Calculated properties

Crystal  System  Functional  Remark  Result
SiH₃Cl* → SiH₃* + Cl* reaction on Ru-precovered (16.5 Ru/nm²) RuSi(110) of CsCl type with Ru/Si termination  in-plane cell area 0.97 nm²  harmonic transition-state theory on r²SCAN+rVV10//rev-vdW-DF2  the same calculation in rev-vdW-DF2 missed its lab check on clean surfaces' barriers; the surface itself rearranges; the program warned about an electronic state; may include the slab's own magnetism; only an estimate, as no saddle converged; may be too fast, as any rise to the separated fragments isn't counted; a reactant or product has no intact minimum  log10 of the reverse rate constant in s⁻¹ at 300 °C, per site at unit coverages -19.6
splitting of surface-bound Si₃H₈ into adsorbed SiH₃SiHSiH₃ and one hydrogen adatom on the silicon-terminated (110) face of Mo₃Si precovered with 5.9 iodine atoms per square nanometer  in-plane cell area 1.35 nm²  harmonic transition-state theory on r²SCAN+rVV10//rev-vdW-DF2  the same calculation in rev-vdW-DF2 missed its lab check on clean surfaces' barriers; an adsorbate has partly split; the layer rearranges into a higher form than its reference, and a lower one may exist  log10 of the reverse rate constant in s⁻¹ at 300 °C, per site at unit coverages 10.5
loss of one H atom from adsorbed SiH₄ to the Mo(110) surface, leaving SiH₃* and H*, at an iodine precoverage of 6.2 atoms per nm²  in-plane cell area 1.12 nm²  harmonic transition-state theory on rev-vdW-DF2  this method missed its lab check on clean surfaces' barriers; an adsorbed state may be short-lived; the saddle is mainly another motion than the bond's breaking  log10 of the reverse rate constant in s⁻¹ at 300 °C, per site at unit coverages 2.1
the reaction cyclo[CH2CH2CH2CH2CH2]* → cyclo[CH2CH2CH2CH2CH]* + H* on Al/Ru-terminated RuAl(110)  -  harmonic transition-state theory on RPBE//rev-vdW-DF2  -  log10 of the reverse rate constant in s⁻¹ at 300 °C, per site at unit coverages 6.7; log10 of the probability of reaction per surface impingement from the gas at 300 °C -12.3